wurtzite CdS (space group P63mc, hexagonal), +1.5% (0001) biaxial strain | PET-MAD-S 1.6+D3(BJ) (machine-learned potential) | strain energy Es 3.060 meV/atom | average in-plane stress (σxx + σyy)/2 (tensile > 0) 1.306 GPa
ordered AlP0.5As0.5 (space group R3m, rhombohedral) | SCAN | effective mass of electrons 0.32 m_0
RuRhPtAl3 (space group Amm2, orthorhombic), +3% (001) biaxial strain | DFT (PBEsol) (remark: without LO-TO splitting) | top zone-centre optical mode 351 cm-1
ordered Ba0.5Sr0.5Cl2 (space group P4/nmm, tetragonal), superlattice period 2 + 2 | DFT (PBEsol) | mean atomic volume 29.5 Å^3/atom
MoCu2Au2 (space group P-3m1, trigonal) | DFT (r2SCAN) | computed band gap 0.00 eV
K2HgF5 (space group P4/mmm) | hybrid DFT (HSE06) | computed band gap 0.00 eV
Sr2WO5 (space group C2/c), +1.2% biaxial strain in the (001) plane | DFT (r2SCAN) | mean atomic volume 14.9 Å^3/atom
Sn2PtSSe5 (space group P3m1, trigonal) | r2SCAN+rVV10 | mh* (harmonic average over directions) 1.056 m_0
Ag2InGaTe4 (space group I-4, tetragonal), at p = 8 GPa | MS0 | mean atomic volume 27.8 Å^3/atom
La3YTe4F4 (space group P2/m, monoclinic) | DFT (PBEsol) (remark: doubtful) | mean high-frequency relative permittivity 7.688 | directionally averaged long-wavelength refractive index 2.773
MgZrN2 (space group R-3m, rhombohedral) | HLE17 | computed band gap 1.46 eV
In2At3 (space group I41/amd, tetragonal) | DFT (PBEsol) | E_form -0.40 eV/atom
HfNbGe2 (space group Imm2, orthorhombic) | PET-OMat-S (machine-learned potential) (remark: without LO-TO splitting) | top zone-centre optical mode 262 cm-1
Pd2Se2IBr3 (space group Pm, monoclinic), with the lattice vectors of Pd2Te2IBr3 | r2SCAN+rVV10 | min. optical phonon freq. at Γ (imag. as negative) -98.42 cm-1
RuPtCuAl3 (space group Amm2, orthorhombic) | HISS+SOC | mean atomic volume 13.7 Å^3/atom
Y6In2GaP3 (space group C2/m, monoclinic), -0.5% (010) biaxial strain | DFT (r2SCAN) | cell parameter a 6.759 angstrom | unit-cell edge length b 11.80 angstrom | unit cell dimension c 8.001 angstrom | mass density 5.020 g/cc | mean nearest-neighbour distance 2.863 angstrom | smallest first-neighbour distance of yttrium 2.756 angstrom